First-principles data

When the mean spectrum of 8 random O atoms in a-InGaZnO (In:Ga:Zn = 1:2:1) (quenched structure 5, no defects, broadening of 1 eV, energy axis shifted so the ZnO peak matches experiment) is calculated with LAK with a full core hole on r2SCAN geometries (remark: not checked against measurements; a learned potential made the glass), the peak photoabsorption cross section in the single-peaked O K-edge spectrum is 0.93 Mb.

When an O atom (neighbours Ga at 1.85 Å (which has 4 O), Ga at 1.86 Å (4 O), Ga at 1.98 Å (4 O)) in amorphous Ga-Zn mixed oxide with a molar Ga-to-Zn ratio of 2:1 (quenched structure 7, no defects, broadening of 1 eV, energy axis shifted so the ZnO peak matches experiment) is calculated with LAK with a full core hole on r2SCAN geometries (remark: not checked against measurements; a learned potential made the glass), the O K-edge absorption cross section at the 1st of 3 peaks is 1.19 Mb, the σ_abs at O K-edge peak 2 of 3 is 0.93 Mb and the peak absorption cross section σ_peak at the oxygen K edge (3rd peak out of 3) is 0.32 Mb.

When an O atom (neighbours Zn at 1.77 Å (which has 2 O), Zn at 1.91 Å (4 O), Zn at 1.92 Å (4 O); 3.07 Å from the defect) at an O vacancy (charge +2; the missing O was bonded to 1 Ga and 2 Zn; nearest metals Ga at 1.8 Å, Zn at 2.1 Å, Zn at 2.5 Å, Zn at 3.2 Å and Zn at 3.6 Å) in amorphous Ga-Zn mixed oxide with a molar Ga-to-Zn ratio of 1:5 (1 eV line broadening, absolute energy scale set by the measured peak of ZnO) is calculated with r2SCAN with a full core hole (remark: not checked against measurements; a learned potential made the glass), the O K-edge absorption cross section at the 1st of 4 peaks is 0.79 Mb, the σ_abs at O K-edge peak 2 of 4 is 0.80 Mb, the peak absorption cross section σ_peak at the oxygen K edge (3rd peak out of 4) is 0.54 Mb and the O K-edge absorption cross section at the 4th of 4 peaks is 0.52 Mb.

When an O atom (of a hydroxyl; neighbours Zn at 2.05 Å (which has 4 O), Zn at 2.06 Å (4 O), Zn at 2.09 Å (4 O); H at 1.005 Å; 1.0 Å from the defect) at interstitial H (charge +1; as a hydroxyl; nearest metals Zn at 2.3 Å, Zn at 2.4 Å, Zn at 2.8 Å, Zn at 2.9 Å and In at 2.9 Å) in a-InGaZnO (In:Ga:Zn = 1:3:6) (1 eV line broadening, absolute energy scale set by the measured peak of ZnO) is calculated with LAK with a full core hole on r2SCAN geometries (remark: not checked against measurements; a learned potential made the glass), the O K-edge absorption cross section at the 1st of 3 peaks is 1.17 Mb, the σ_abs at O K-edge peak 2 of 3 is 1.60 Mb and the peak absorption cross section σ_peak at the oxygen K edge (3rd peak out of 3) is 0.44 Mb.

When an O atom (neighbours Ga at 1.81 Å (which has 4 O), Ga at 1.89 Å (5 O), Ga at 1.94 Å (5 O)) in amorphous Ga2O3 (defect-free, quenched sample 5, 1 eV broadening, energy scale calibrated to ZnO's measured peak) is calculated with r2SCAN with a full core hole (remark: not checked against measurements; a learned potential made the glass), the O K-edge absorption cross section at the 1st of 4 peaks is 0.91 Mb, the σ_abs at O K-edge peak 2 of 4 is 0.82 Mb, the peak absorption cross section σ_peak at the oxygen K edge (3rd peak out of 4) is 0.74 Mb and the O K-edge absorption cross section at the 4th of 4 peaks is 0.48 Mb.

When an O atom (neighbours In at 2.16 Å (which has 6 O), In at 2.16 Å (6 O), In at 2.18 Å (6 O)) in amorphous In-Zn mixed oxide with a molar In-to-Zn ratio of 5:1 (quenched structure 5, no defects, broadening of 1 eV, energy axis shifted so the ZnO peak matches experiment) is calculated with r2SCAN with half a core hole (remark: not checked against measurements; a learned potential made the glass), the O K-edge absorption cross section at the 1st of 3 peaks is 0.96 Mb, the σ_abs at O K-edge peak 2 of 3 is 0.88 Mb and the peak absorption cross section σ_peak at the oxygen K edge (3rd peak out of 3) is 0.42 Mb.

We ran LAK with a full core hole on r2SCAN geometries on an O atom (of a hydroxyl; neighbours Zn at 2.03 Å (which has 4 O), Zn at 2.07 Å (4 O), In at 2.33 Å (6 O); H at 0.965 Å; 0.97 Å from the defect) at interstitial H (charge +1; as a hydroxyl; nearest metals Zn at 2.6 Å, Zn at 2.6 Å, Zn at 2.7 Å, In at 2.9 Å and Ga at 3.1 Å) in amorphous InGaZnO4 quenched at 270 K/ps (1 eV line broadening, absolute energy scale set by the measured peak of ZnO) (remark: not checked against measurements; a learned potential made the glass) and found that its O K-edge absorption cross section at the 1st of 3 peaks is 1.14 Mb, its σ_abs at O K-edge peak 2 of 3 is 0.59 Mb and its peak absorption cross section σ_peak at the oxygen K edge (3rd peak out of 3) is 0.51 Mb.

We ran r2SCAN with a full core hole on an O atom (neighbours Ga at 1.93 Å (which has 5 O), Zn at 2.00 Å (4 O), In at 2.10 Å (5 O)) in amorphous In-Ga-Zn oxide (In:Ga:Zn = 2:1:2) (defect-free, quenched sample 7, 1 eV broadening, energy scale calibrated to ZnO's measured peak) (remark: not checked against measurements; a learned potential made the glass) and found that its O K-edge absorption cross section at the 1st of 3 peaks is 0.91 Mb, its σ_abs at O K-edge peak 2 of 3 is 0.78 Mb and its peak absorption cross section σ_peak at the oxygen K edge (3rd peak out of 3) is 0.58 Mb.

We ran r2SCAN with a full core hole on an O atom (of a hydroxyl; neighbours Zn at 1.96 Å (which has 4 O), Zn at 2.06 Å (4 O), In at 2.22 Å (6 O); H at 0.984 Å; 0.98 Å from the defect) at interstitial H (charge +1; as a hydroxyl; nearest metals Zn at 2.4 Å, Zn at 2.4 Å, In at 2.7 Å, In at 2.9 Å and Ga at 3.0 Å) in a-InGaZnO (In:Ga:Zn = 3:1:1) (1 eV line broadening, absolute energy scale set by the measured peak of ZnO) (remark: not checked against measurements; a learned potential made the glass) and found that its O K-edge absorption cross section at the 1st of 3 peaks is 1.07 Mb, its σ_abs at O K-edge peak 2 of 3 is 1.60 Mb and its peak absorption cross section σ_peak at the oxygen K edge (3rd peak out of 3) is 0.46 Mb.

When an O atom (neighbours Zn at 1.85 Å (which has 4 O), Zn at 1.88 Å (4 O), Zn at 1.89 Å (4 O)) in amorphous Ga-Zn mixed oxide with a molar Ga-to-Zn ratio of 1:2 (quenched structure 7, no defects, broadening of 1 eV, energy axis shifted so the ZnO peak matches experiment) is calculated with r2SCAN with half a core hole (remark: not checked against measurements; a learned potential made the glass), the O K-edge absorption cross section at the 1st of 2 peaks is 1.11 Mb and the σ_abs at O K-edge peak 2 of 2 is 0.57 Mb.

When an O atom (neighbours Ga at 1.80 Å (which has 4 O), Ga at 1.89 Å (4 O), Zn at 2.14 Å (5 O)) in a-InGaZnO (In:Ga:Zn = 2:3:1) (quenched structure 7, no defects, broadening of 1 eV, energy axis shifted so the ZnO peak matches experiment) is calculated with r2SCAN with half a core hole (remark: not checked against measurements; a learned potential made the glass), the O K-edge absorption cross section at the 1st of 3 peaks is 1.17 Mb, the σ_abs at O K-edge peak 2 of 3 is 1.13 Mb and the peak absorption cross section σ_peak at the oxygen K edge (3rd peak out of 3) is 0.50 Mb.

We ran LAK with a full core hole on r2SCAN geometries on an O atom (neighbours Zn at 1.95 Å (which has 4 O), Zn at 1.98 Å (4 O), In at 2.09 Å (5 O), In at 2.21 Å (5 O)) in amorphous In-Zn mixed oxide with a molar In-to-Zn ratio of 1:2 (quenched structure 3, no defects, broadening of 1 eV, energy axis shifted so the ZnO peak matches experiment) (remark: not checked against measurements; a learned potential made the glass) and found that its O K-edge absorption cross section at the 1st of 4 peaks is 0.73 Mb, its σ_abs at O K-edge peak 2 of 4 is 0.83 Mb, its peak absorption cross section σ_peak at the oxygen K edge (3rd peak out of 4) is 0.80 Mb and its O K-edge absorption cross section at the 4th of 4 peaks is 0.41 Mb.

When an O atom (neighbours In at 2.11 Å (which has 5 O), In at 2.12 Å (6 O), In at 2.29 Å (5 O), In at 2.57 Å (6 O); 2.57 Å from the defect) at an O vacancy (charge 0; the missing O was bonded to 3 In; nearest metals In at 1.6 Å, In at 1.9 Å, In at 2.3 Å, In at 3.3 Å and In at 3.5 Å) in amorphous In-Ga oxide (In:Ga = 2:1) (1 eV broadening, energy scale calibrated to ZnO's measured peak) is calculated with r2SCAN with a full core hole (remark: not checked against measurements; a learned potential made the glass), the O K-edge absorption cross section at the 1st of 3 peaks is 1.00 Mb, the σ_abs at O K-edge peak 2 of 3 is 0.79 Mb and the peak absorption cross section σ_peak at the oxygen K edge (3rd peak out of 3) is 0.54 Mb.

We ran LAK with a full core hole on r2SCAN geometries on an O atom (neighbours In at 2.15 Å (which has 6 O), In at 2.16 Å (5 O), In at 2.22 Å (6 O), Zn at 2.39 Å (5 O)) in amorphous In-Zn mixed oxide with a molar In-to-Zn ratio of 2:1 (quenched structure 5, no defects, broadening of 1 eV, energy axis shifted so the ZnO peak matches experiment) (remark: not checked against measurements; a learned potential made the glass) and found that its O K-edge absorption cross section at the 1st of 3 peaks is 1.01 Mb, its σ_abs at O K-edge peak 2 of 3 is 0.67 Mb and its peak absorption cross section σ_peak at the oxygen K edge (3rd peak out of 3) is 0.44 Mb.

We ran LAK with a full core hole on r2SCAN geometries on an O atom (neighbours Ga at 1.85 Å (which has 4 O), Ga at 1.86 Å (5 O), Zn at 2.00 Å (4 O); 1.65 Å from the defect) at an O vacancy (charge +2; the missing O was bonded to 2 Ga and 1 Zn; nearest metals Zn at 1.8 Å, Ga at 2.0 Å, Ga at 2.4 Å, Ga at 3.0 Å and Zn at 3.2 Å) in amorphous Ga-Zn mixed oxide with a molar Ga-to-Zn ratio of 1:1 (1 eV line broadening, absolute energy scale set by the measured peak of ZnO) (remark: not checked against measurements; a learned potential made the glass) and found that its O K-edge absorption cross section at the 1st of 2 peaks is 1.30 Mb and its σ_abs at O K-edge peak 2 of 2 is 0.51 Mb.

When an O atom (neighbours Ga at 1.78 Å (which has 4 O), Ga at 1.86 Å (5 O); 2.41 Å from the defect) at an O vacancy (charge +2; the missing O was bonded to 3 Ga; nearest metals Ga at 1.9 Å, Ga at 2.2 Å, Ga at 2.8 Å, Ga at 3.0 Å and Ga at 3.3 Å) in amorphous In-Ga mixed oxide with a molar In-to-Ga ratio of 1:5 (1 eV line broadening, absolute energy scale set by the measured peak of ZnO) is calculated with r2SCAN with a full core hole (remark: not checked against measurements; a learned potential made the glass; includes a lasting rearrangement of the glass), the O K-edge absorption cross section at the 1st of 4 peaks is 1.06 Mb, the σ_abs at O K-edge peak 2 of 4 is 1.01 Mb, the peak absorption cross section σ_peak at the oxygen K edge (3rd peak out of 4) is 0.46 Mb and the O K-edge absorption cross section at the 4th of 4 peaks is 0.37 Mb.

We ran LAK with a full core hole on r2SCAN geometries on an O atom (neighbours Ga at 1.79 Å (which has 4 O), Zn at 1.99 Å (5 O), In at 2.17 Å (6 O); 3.92 Å from the defect) at an O vacancy (charge 0; the missing O was bonded to 2 In, 1 Ga and 1 Zn; nearest metals In at 1.7 Å, Ga at 1.8 Å, Zn at 2.2 Å, In at 2.4 Å and In at 3.4 Å) in amorphous In-Ga-Zn oxide (In:Ga:Zn = 3:2:1) (1 eV broadening, energy scale calibrated to ZnO's measured peak) (remark: not checked against measurements; a learned potential made the glass) and found that its O K-edge absorption cross section at the 1st of 3 peaks is 0.87 Mb, its σ_abs at O K-edge peak 2 of 3 is 0.80 Mb and its peak absorption cross section σ_peak at the oxygen K edge (3rd peak out of 3) is 0.62 Mb.

When an O atom (neighbours Zn at 1.90 Å (which has 4 O), Zn at 1.92 Å (4 O), Zn at 1.96 Å (4 O), In at 2.22 Å (5 O)) in amorphous In-Zn mixed oxide with a molar In-to-Zn ratio of 1:5 (quenched structure 1, no defects, broadening of 1 eV, energy axis shifted so the ZnO peak matches experiment) is calculated with r2SCAN with a full core hole (remark: not checked against measurements; a learned potential made the glass), the peak photoabsorption cross section in the single-peaked O K-edge spectrum is 1.03 Mb.

We ran LAK with a full core hole on r2SCAN geometries on an O atom (neighbours Zn at 2.01 Å (which has 5 O), Zn at 2.02 Å (4 O), Zn at 2.12 Å (4 O), In at 2.21 Å (5 O)) in amorphous In-Ga-Zn oxide (In:Ga:Zn = 5:1:6) (defect-free, quenched sample 7, 1 eV broadening, energy scale calibrated to ZnO's measured peak) (remark: not checked against measurements; a learned potential made the glass) and found that its O K-edge absorption cross section at the 1st of 2 peaks is 0.95 Mb and its σ_abs at O K-edge peak 2 of 2 is 0.76 Mb.

When an O atom (neighbours In at 2.12 Å (which has 6 O), In at 2.17 Å (6 O), In at 2.20 Å (5 O), In at 2.24 Å (7 O)) in amorphous In-Ga oxide (In:Ga = 3:1) (defect-free, quenched sample 6, 1 eV broadening, energy scale calibrated to ZnO's measured peak) is calculated with r2SCAN with half a core hole (remark: not checked against measurements; a learned potential made the glass), the O K-edge absorption cross section at the 1st of 3 peaks is 1.27 Mb, the σ_abs at O K-edge peak 2 of 3 is 1.08 Mb and the peak absorption cross section σ_peak at the oxygen K edge (3rd peak out of 3) is 1.01 Mb.

We ran LAK with a full core hole on r2SCAN geometries on an O atom (neighbours Ga at 1.92 Å (which has 4 O), In at 2.15 Å (5 O), In at 2.25 Å (6 O), In at 2.34 Å (6 O); 3.96 Å from the defect) at an O vacancy (charge +2; the missing O was bonded to 1 In and 2 Ga; nearest metals Ga at 2.1 Å, In at 2.3 Å, Ga at 2.4 Å, Ga at 3.0 Å and In at 3.5 Å) in amorphous In-Ga oxide (In:Ga = 1:1) (1 eV broadening, energy scale calibrated to ZnO's measured peak) (remark: not checked against measurements; a learned potential made the glass) and found that its O K-edge absorption cross section at the 1st of 3 peaks is 0.86 Mb, its σ_abs at O K-edge peak 2 of 3 is 0.84 Mb and its peak absorption cross section σ_peak at the oxygen K edge (3rd peak out of 3) is 1.00 Mb.

We ran r2SCAN with a full core hole on an O atom (neighbours Ga at 1.87 Å (which has 4 O), Ga at 1.87 Å (4 O), Zn at 1.92 Å (4 O)) in a-InGaZnO (In:Ga:Zn = 1:1:2) (sample from quench run 7, no defects, structurally rearranged to lower energy, line broadening of 1 eV, absolute energy scale set by the measured peak of ZnO) (remark: not checked against measurements; a learned potential made the glass) and found that its O K-edge absorption cross section at the 1st of 2 peaks is 1.17 Mb and its σ_abs at O K-edge peak 2 of 2 is 0.73 Mb.

When an O atom (neighbours Zn at 1.90 Å (which has 4 O), Zn at 1.91 Å (4 O), Zn at 1.96 Å (4 O), In at 2.17 Å (6 O)) in amorphous In-Zn oxide (In:Zn = 1:3) (defect-free, quenched sample 5, 1 eV broadening, energy scale calibrated to ZnO's measured peak) is calculated with LAK with a full core hole on r2SCAN geometries (remark: not checked against measurements; a learned potential made the glass), the O K-edge absorption cross section at the 1st of 2 peaks is 1.19 Mb and the σ_abs at O K-edge peak 2 of 2 is 0.86 Mb.

When an O atom (neighbours Zn at 1.92 Å (which has 4 O), In at 2.10 Å (5 O), In at 2.25 Å (7 O)) in amorphous In-Zn oxide (In:Zn = 1:1) (defect-free, quenched sample 7, 1 eV broadening, energy scale calibrated to ZnO's measured peak) is calculated with r2SCAN with a full core hole (remark: not checked against measurements; a learned potential made the glass), the O K-edge absorption cross section at the 1st of 4 peaks is 1.03 Mb, the σ_abs at O K-edge peak 2 of 4 is 0.64 Mb, the peak absorption cross section σ_peak at the oxygen K edge (3rd peak out of 4) is 0.61 Mb and the O K-edge absorption cross section at the 4th of 4 peaks is 0.46 Mb.

We ran r2SCAN with a full core hole on an O atom (of a hydroxyl; neighbours In at 2.09 Å (which has 5 O), In at 2.28 Å (6 O); H at 0.977 Å; 0.98 Å from the defect) at interstitial H (charge +1; as a hydroxyl; nearest metals In at 2.4 Å, In at 2.6 Å, Ga at 2.7 Å, In at 3.1 Å and In at 3.3 Å) in a-InGaZnO (In:Ga:Zn = 2:2:1) (1 eV line broadening, absolute energy scale set by the measured peak of ZnO) (remark: not checked against measurements; a learned potential made the glass; includes a lasting rearrangement of the glass) and found that its O K-edge absorption cross section at the 1st of 3 peaks is 0.86 Mb, its σ_abs at O K-edge peak 2 of 3 is 1.04 Mb and its peak absorption cross section σ_peak at the oxygen K edge (3rd peak out of 3) is 0.48 Mb.

We ran LAK with a full core hole on r2SCAN geometries on an O atom (neighbours Ga at 1.78 Å (which has 4 O), Zn at 1.91 Å (5 O), Zn at 2.02 Å (5 O)) in a-InGaZnO (In:Ga:Zn = 1:4:1) (quenched structure 5, no defects, broadening of 1 eV, energy axis shifted so the ZnO peak matches experiment) (remark: not checked against measurements; a learned potential made the glass) and found that its O K-edge absorption cross section at the 1st of 3 peaks is 1.22 Mb, its σ_abs at O K-edge peak 2 of 3 is 0.53 Mb and its peak absorption cross section σ_peak at the oxygen K edge (3rd peak out of 3) is 0.47 Mb.